DFT results

## Ca₂Pd₃In (space group R3̄m, No. 166)
r²SCAN results
R(450 nm): 54 %
R(550 nm): 56 %
R(633 nm): 70 %
R(650 nm): 70 %

## Bi₃MgZn₂O₈ (space group P1̄, No. 2)
r²SCAN results
modulus of elasticity in shear: 36.5 GPa
elastic modulus: 94.6 GPa
Poisson ratio (ν): 0.29
crystal density: 7.42 g/cm³
bulk modulus B: 67.9 GPa
universal anisotropy: 1.4

## Y₄InC₂S (space group P6̄m2, No. 187)
r²SCAN results
mean imaginary dielectric constant ε₂ due to interband transitions at wavelengths of 800 to 2500 nm: 12

## BaCaCdBr₆ (space group P3̄1c, No. 163)
r2SCAN+rVV10 results
absolute value of the nuclear quadrupole coupling constant of calcium: 0.185 MHz
frequency of the uppermost Ca NQR line: 0.040 MHz
zz component of the Cd electric-field-gradient tensor in its principal axis system: -0.45 ×10²¹ V/m²
ηQ(Cd): 0.00
zz component of the Br electric-field-gradient tensor in its principal axis system: 12.4 ×10²¹ V/m²
ηQ(Br): 0.93

## Sr2Au3P (space group Fmmm)
r²SCAN results
real part of the dielectric constant at a wavelength of 633 nm: -1.1
imaginary dielectric function ε2(633 nm): 15

## CaMg₁₄CoO₁₆ (space group Pmmm, No. 47)
r2SCAN+U shifted to the HSE06 gap results
direct absorption onset at α = 1 μm⁻¹: 5.87 eV
computed offset of the absorption onset above the band gap: 1.23 eV
direct absorption onset at α = 10 μm⁻¹: 5.97 eV
α at 589 nm (direct transitions only): 0.00 per μm
limiting efficiency of a 0.5-micrometre-thick solar cell based on the direct absorption spectrum: 0.0 %

## K₂Cu₂HgBr₆ (space group C2/m, No. 12)
r2SCAN+rVV10 results
DOS effective mass md* of the conduction band: 0.49 m_e
NC (300 K): 8.7e+18 per cm³
energy difference between the first and second conduction bands: 3.04 eV
mh*: 1.5 m_e
density of states effective mass of holes: 2.1 m_e
hole effective density of states (Nv) at 300 K: 7.4e+19 per cm³

## Li₃AmP₂ (space group P3̄m1, No. 164)
r²SCAN results
worst-axis ρ0λ: 101 ×10⁻¹⁶ Ω m²

## Ba₂La₂NiTe₂O₁₂ (space group R3̄, No. 148)
r2SCAN+U results
modulus of elasticity in shear: 56.2 GPa
elastic modulus: 144 GPa
Poisson ratio (ν): 0.28
crystal density: 6.76 g/cm³
bulk modulus B: 107 GPa
universal anisotropy: 0.36

## Ti₆RhGa (space group Amm2, No. 38)
r²SCAN results
electronic density of states at the Fermi level N(EF): 0.71 per eV per atom

## Hf₂AsN (space group R3m, No. 160)
r²SCAN results
N(EF) including spin-orbit coupling: 0.06 per eV per atom

## Sr5ZnGa4 (space group P4/mmm)
r²SCAN results
real part of the dielectric constant at a wavelength of 633 nm: -8.6
imaginary dielectric function ε2(633 nm): 11

## Cr₃Fe (space group Cmmm, No. 65)
r²SCAN results
V/N: 13 Å3/atom

## SrCaZn₂ (space group R3m, No. 160)
r²SCAN results
modulus of elasticity in shear: 10.5 GPa
elastic modulus: 27.3 GPa
Poisson ratio (ν): 0.30
crystal density: 3.39 g/cm³
bulk modulus B: 20.2 GPa
universal anisotropy: 1.6

## TlSnHF₆ (space group P1, No. 1)
r2SCAN with spin–orbit coupling results
VB spin splitting: 0.00 meV
conduction-band spin splitting Δc: 8 meV
conduction-band spin-splitting coefficient α: 0.17 eV Å

## Rb2Co3AcF12 (space group R-3)
HSE results
magnitude of the largest Co magnetic moment within atomic spheres: 2.86 μ_B